According to RPBE, Mn diffusion along the Σ5 (210)[001] symmetric tilt grain boundary in fcc Ir (remark: the same calculation in r2SCAN missed its lab check) has an E$_m$ of the Mn–vacancy complex on Ir sites, ∥ [001] of 1.34 eV, an E$_m$ of the Mn–vacancy complex on Ir sites, ∥ [1$\bar{2}$0] of 1.56 eV, an E$_m$^[001] (Mn interstitial/interstitialcy) of 1.24 eV and an E$_m$^[1$\bar{2}$0] (Mn interstitial/interstitialcy) of 1.70 eV.